How well do first-principles methods describe Hf3Al2 (P42/mnm)?

### Density
| source | value | notes |
|---|---|---|
| r2SCAN | 10 g/cm³ | calculated |
| r2SCAN+rVV10 | 10.08 g/cm³ | calculated |
| measured | 9.941 g/cm³ | X-ray |

### Lattice constant a
| source | value | notes |
|---|---|---|
| r2SCAN | 7.54 Å | calculated |
| measured | 7.535 Å | Zr3Al2 type |

### Lattice constant c
| source | value | notes |
|---|---|---|
| r2SCAN | 6.887 Å | calculated |
| measured | 6.906 Å | Zr3Al2 type |